Computed values

Ga2Ta3B2 (Immm, orthorhombic) was studied in r²SCAN+SOC, where its formation energy per atom equals -0.26 eV per atom.
Within DFT-PBEsol, ZnHgCdMgSe4 (Pm, monoclinic) is found to have a formation energy per atom of -0.65 eV per atom.
When InAu (phase not stated) is measured, the formation enthalpy is -10.8 kcal/mol (298.15 K). Within DFT-PBEsol, InAu (I41/amd, tetragonal) is found to have a formation energy per atom of -0.08 eV per atom.
Within SevenNet-l3i5 (machine-learned potential), Al3WTi2 (R-3m, rhombohedral) is found to have a formation energy per atom of -0.28 eV per atom.
Within DFT (LDA), Bi2ScSbS6 (P1, triclinic) is found to have a formation energy per atom of -0.76 eV per atom.
Within DFT-PBEsol, TaLaSbO (P4/nmm, tetragonal) is found to have a formation energy per atom of -1.70 eV per atom.
Within RPA@r²SCAN, Ta2GaC (R3m) is found to have a formation energy per atom of -0.60 eV per atom.
Within DFT-PBEsol, Y2ScAu3O6 (C2/m) is found to have a formation energy per atom of -2.26 eV per atom.
Within LAK, Hg3SbS4 (P-43m) (remark: doubtful: it includes the strain energy of another functional's geometry) is found to have a formation energy per atom of 0.08 eV per atom.
RhAgZnH6 (F-43m, cubic) was studied in optB88-vdW, where its formation energy per atom equals 0.16 eV per atom.
Within mBEEF, PdCs2S2 (Immm, orthorhombic) is found to have a formation energy per atom of -1.03 eV per atom.
Within DFT-r2SCAN, AgV3 (Pm-3n, cubic) (remark: doubtful) is found to have a formation energy per atom of 0.28 eV per atom.